First-principles data

CaAg4Au in F-43m by DFT (r2SCAN) => intermediate-to-maximum principal plasma frequency ratio 1, solar absorptance αs (flat surface) 29 %, T_vis (daylight, 10 nm thick film) 40 %, −ε1/ε2 at 633 nm 1.30, optical reflectance for 633 nm light 74 %, reflectivity difference ΔR between polarisations at λ = 633 nm 0 points
tetragonal LiGe (lithium germanide) in I4_1/amd by DFT (r2SCAN) => intermediate-to-maximum principal plasma frequency ratio 1, solar absorptance αs (flat surface) 38 %, T_vis (daylight, 10 nm thick film) 17 %, −ε1/ε2 at 633 nm 0.00, optical reflectance for 633 nm light 56 %, reflectivity difference ΔR between polarisations at λ = 633 nm 11 points